DFT results

Task: estimate the r²SCAN+rVV10 result for CuC2N2H10Cl4 in P21/c, No. 14.
Answer: bulk modulus B 24 GPa

Task: estimate the r2SCAN result for SnTaTi2 in Fm-3m, No. 225.
Answer: bulk modulus B 133 GPa

Task: estimate the r2SCAN result for NiFe3N in Pm-3m, No. 221.
Answer: bulk modulus B 205 GPa

Task: estimate the r2SCAN result for RuV2N in P63/mmc, No. 194.
Answer: bulk modulus B 289 GPa